Formula; Symmetry; Case; Method; Remark; Lowest ω_opt(Γ) (< 0 if imaginary) [cm⁻¹]
Mo₄CrNb₃; P4/mmm, No. 123; -; r²SCAN; -; 61.64
C15 Cr₂Nb; -; ε_[110] = +2.4%, uniaxial; r²SCAN; -; 189.2
Fe₂RuOsP₈; C2/m, No. 12; uniaxial [001] strain of +2%, laterally clamped; PBEsol; -; 119.6
Ga₂NiS₄; I4̄, No. 82; -; PBEsol; -; 88.66
SrAg2Se2; I4/mmm; -; PET-OMat-S (machine-learned potential); -; 43.33
RhGdH₆; R3̄m, No. 166; -; r²SCAN; -; 69.34
InFeB2O6; R-3; +2% uniaxial strain along [11-20], other dimensions held; PBEsol; not the ground state; 165.9
Zn₄AsPN₆; Cm, No. 8; -; HSE06; -; 129.0